Computed values

At the transition-state theory on rev-vdW-DF2//r2SCAN+rVV10 level, the reaction MoOCl4 → MoOCl3* + Cl* at a full inhibitor layer of (dimethylamino)trimethylsilane (bound by SiMe3(NMe2) → SiC5H14N* + ½ H2; 2.0 per nm²) on pristine W(110) (surface cell area 1.48 nm², p = 10 Pa) (remark: not checked against measurements; the inhibitors move aside, over an unknown barrier; with estimated vibrations) shows an Ea(from adsorbed state, 400 °C) in the Arrhenius rate law of 0.54 eV, a log10 of the rate constant from the adsorbed state in s⁻¹ at 400 °C of 9.2 and a log10 of the forward rate per site in s⁻¹ at 400 °C, ignoring the reverse reaction of 4.1.
According to RPBE//rev-vdW-DF2, the reaction MoCp(CO)2(NO)* → MoCp(CO)(NO)* + CO* on Mo(110) precovered with 1.1 (Cp) per nm² (slab cell with a surface area of 1.75 nm²) (remark: the barrier may be too high, as the path starts above the reactants' lowest state; the clean surface's value is doubtful) has a transition-state destabilization relative to the clean surface, both energies referenced to the gas (positive = less stable) of 0.05 eV.
According to DFT-r2SCAN, an O atom (bonded to 1 In and 3 Zn; 3.09 Å from the defect) at an O vacancy holding one H (charge +1; as H on metal; the missing O was bonded to 4 Zn; nearest metals Zn at 1.7 Å, Zn at 2.0 Å, Zn at 2.4 Å, Zn at 2.6 Å and Zn at 3.4 Å) in amorphous ternary oxide containing indium and zinc in a mole ratio of 1 to 3 (remark: such values missed their lab check; a learned potential made the glass; includes a lasting rearrangement of the glass) has a C_Q(¹⁷O) of -2.36 MHz and an EFG asymmetry parameter η of 0.44.
According to DFT-r2SCAN, an ordered alloy with Al on 1 of 4 Ga sites in GaN (P63mc) (wurtzite structure, neutral Ga3AlN4 cell of symmetry P3m1, Al fills whole (0001) planes, in shear on (10-10) along [-12-10], other stresses relaxed) has a strain normal to the shear plane at 21% shear strain of 2.6 %, a strain normal to the shear plane at 24.5% shear strain of 3.1 %, a strain normal to the shear plane at 28% shear strain of 3.7 %, a strain normal to the shear plane at 29.8% shear strain of 3.9 % and a strain normal to the shear plane at 31.5% shear strain of 4.1 %.
At the HISS level, V_Hf in m-hafnium oxide (net spin moment: 0 μB for charge -2, 1 μB for charge -3, metastable defect configuration for charge -2) (remark: one charge is never the lowest (negative U)) shows a mass-weighted lattice relaxation ΔQ between the -2 and -3 charge states of 6.57 amu^½ Å and a max. atomic displacement, -2/-3 of 1.01 Å.
According to transition-state theory with Eckart tunneling on r2SCAN-D4//ωB97X-D3(BJ), the gas-phase ligand exchange IrCp(CO)2 + AlCl3 → IrCl(CO)2 + AlCpCl2 (remark: not checked against measurements; in ωB97M-V at 300 °C it's limited by the products' separation, so only an upper bound; one step's saddle wasn't found in DFT; the pair may be trapped as a complex) has a base-10 logarithm of the limiting high-pressure rate constant k∞ in cm³ molecule⁻¹ s⁻¹ at 100 °C of -26.7, a base-10 logarithm of the limiting high-pressure rate constant k∞ in cm³ molecule⁻¹ s⁻¹ at 200 °C of -22.7, a base-10 logarithm of the limiting high-pressure rate constant k∞ in cm³ molecule⁻¹ s⁻¹ at 300 °C of -20.1 and a base-10 logarithm of the limiting high-pressure rate constant k∞ in cm³ molecule⁻¹ s⁻¹ at 400 °C of -18.3.
At the rev-vdW-DF2 level, the dissociation of adsorbed Ru(PF3)3 into adsorbed Ru(PF3)2 and adsorbed PF3 on the Ru/Si-terminated (110) surface of CsCl-type RuSi shows a dTS(Ru-P), breaking bond of 2.49 Å, a magnitude of the imaginary vibrational wavenumber at the saddle point, slab kept rigid of 58 cm⁻¹, a total net Bader charge of the adsorbed species in the TS geometry of -0.56 e and a ZPE correction to Ea,fwd of -0.02 eV.
According to scalar-relativistic MP2, an isolated pair of neutral Lu and Bi atoms (lowest electronic state found, relative to the separate atoms) (remark: not checked against measurements; lacks spin-orbit coupling, which matters here) has a V(r = 1.2 Å) of 144.3 eV, a V(r = 1.3 Å) of 96.18 eV, a V(r = 1.4 Å) of 63.96 eV, a V(r = 1.5 Å) of 42.37 eV, a V(r = 1.6 Å) of 27.90 eV and a V(r = 1.8 Å) of 11.40 eV.
At the r2SCAN-D4//ωB97X-D3(BJ) level, the gas-phase EI fragmentation pathway SiF2(OH) + e⁻ → [SiF2]⁺ + OH + 2e⁻ (remark: not checked against measurements) shows a thermodynamic threshold (T = 0 K) of 14.08 eV.
According to DFT-r2SCAN, interstitial Ti in rhombohedral YOF (R-3m) has a Bader charge on Ti for defect charge state q = +4 of 2.19 e, a Bader charge on Ti for defect charge state q = +3 of 2.01 e, a Bader charge on Ti for defect charge state q = +2 of 1.61 e, a Bader charge on Ti for defect charge state q = +1 of 1.31 e and a Bader charge on Ti for defect charge state q = 0 of 1.07 e.
At the DFT-r2SCAN level, an O atom (bonded to 1 In and 2 Ga; 2.99 Å from the defect) at an O vacancy (charge 0; the missing O was bonded to 1 In and 2 Ga; nearest metals Ga at 1.7 Å, In at 1.9 Å, Ga at 2.4 Å, In at 3.3 Å and Ga at 3.4 Å) in amorphous InGaZnO4 generated with a cooling rate of 3 K/ps (remark: such values missed their lab check; a learned potential made the glass) shows a C_Q(¹⁷O) of 4.77 MHz and an EFG asymmetry parameter η of 0.26.
According to rev-vdW-DF2, the formation of MoN* and H* from Mo(NH)* on the Mo/N-terminated β-Mo2N(001) slab (remark: this method puts whole depositions too far uphill; the program warned about an electronic state) has a reaction energy for separately adsorbed reactants and products of -0.22 eV.